DFT results

Crystal & Space group & System & Theory & Remark & Typical distance from Zr to the nearest Zr [Å] & Typical distance from Zr to the nearest Si [Å] & Typical distance from Zr to the nearest Ni [Å] & Typical distance from Si to the nearest Si [Å] & Typical distance from Si to the nearest Ni [Å] & Typical distance from Ni to the nearest Ni [Å] \\
\hline
nickel monosilicide (NiSi) & Pnma & randomly placed Zr atoms on Si sites, defect-to-lattice-site ratio 12.0:100, corresponding to 24% of the silicon positions & PBEsol & the lattice partly rebuilt itself on relaxing; a cell changed shape, which a film might not allow; not fully relaxed & 3.23 & 2.73 & 2.59 & 2.58 & 2.24 & 2.48 \\